Formula & Space group & Theory & Result & expt. \\
\hline
Sc5Mg4Au & P4/mmm & r2SCAN & ωp 3.48 eV; r.m.s. Fermi speed 3.64 ×10⁵ m/s; resistivity–mean free path product (ρλ) 16.1 ×10⁻¹⁶ Ω m²; minimum plasma energy ħω_p 3.06 eV; maximum plasma frequency 3.67 eV; ρλ along the most favorable axis 14.7 ×10⁻¹⁶ Ω m² & - \\
CrSeCl & P3m1 & r2SCAN+rVV10 & Vzz at the Cr nucleus 0.087 ×10²¹ V/m²; Cr-site field-gradient asymmetry parameter 0.00; Cr quadrupolar coupling magnitude 0.315 MHz; highest Cr NQR frequency 0.157 MHz; Vzz at the Se nucleus -9.50 ×10²¹ V/m²; Se-site field-gradient asymmetry parameter 0.00 & - \\
C24H38N2O4 & P-1 & r2SCAN+rVV10 & cell volume per atom 8.2 Å^3/atom & - \\
Y4CoAg & C2/c & r2SCAN & cell volume per atom 26.1 Å^3/atom & - \\
NaCaInBr4 & Imma & r2SCAN+rVV10 shifted to the HSE06 gap & refractive index along the a axis at 589 nm 1.97; real part of the refractive index for E ∥ b at 589 nm 1.96; refractive index nc at 589 nm 1.95 & - \\
Ni3Cu & Pm-3m & r2SCAN & Vzz at the Ni nucleus 1.58 ×10²¹ V/m²; Ni-site field-gradient asymmetry parameter 0.00; Ni quadrupolar coupling magnitude 6.20 MHz; highest Ni NQR frequency 3.10 MHz; Vzz at the Cu nucleus 0.00 ×10²¹ V/m² & - \\
Ca3Zn8In3 & Immm & r2SCAN & elastic tensor component C11 110 GPa; elastic tensor component C12 52.4 GPa; elastic tensor component C13 14.6 GPa; elastic tensor component C22 74.0 GPa; elastic tensor component C23 41.3 GPa; elastic tensor component C33 119 GPa & - \\
Ra4VN4 & P-1 & r2SCAN+rVV10 & ΔEf -0.92 eV per atom & - \\
C12H12CuN2O7S & P-1 & r2SCAN+rVV10 & hole effective mass along [010] 1.7 m0 & - \\
Hf2N2S & Immm & r2SCAN shifted to the HSE06 gap & refractive index along the a axis at 589 nm 2.93; real part of the refractive index for E ∥ b at 589 nm 2.65; refractive index nc at 589 nm 2.53 & - \\
La4O4Se2S & Amm2 & r2SCAN & K0 83 GPa & - \\
K2PuO4(O2) & C2/m & r2SCAN & μ0M 0.14 T & - \\
CuGa5 & Cmmm & r2SCAN & ωp 8.89 eV; r.m.s. Fermi speed 12.1 ×10⁵ m/s; resistivity–mean free path product (ρλ) 7.86 ×10⁻¹⁶ Ω m²; minimum plasma energy ħω_p 7.62 eV; maximum plasma frequency 9.86 eV; ρλ along the most favorable axis 6.38 ×10⁻¹⁶ Ω m² & - \\
Ca2SiO3(OH)2 & Pbca & r2SCAN & energy above the convex hull 0.0 meV atom⁻¹; cohesive energy per atom 5.42 eV per atom; mass density 2.74 g/cm3 & density 2.8 g/cm³ (α-dicalcium silicate hydrate, orthorhombic) \\
LiSr2La2RuO8 & Imm2 & r2SCAN & minimum ruthenium–oxygen bond distance d_min 1.90 Å; minimum lithium–oxygen bond distance d_min 1.94 Å; minimum lanthanum–oxygen bond distance d_min 2.21 Å; minimum strontium–oxygen bond distance d_min 2.36 Å & - \\
LiAgO & I4/mmm & r2SCAN & DOS effective mass md* of the conduction band 0.80 m0; Nc at 300 K 1.8e+19 cm⁻³; energy separation between the two lowest conduction bands 0.93 eV; effective mass (holes) 2.3 m0; hole density-of-states effective mass 2.3 m0; effective density of states for holes at T = 300 K 8.7e+19 cm⁻³ & - \\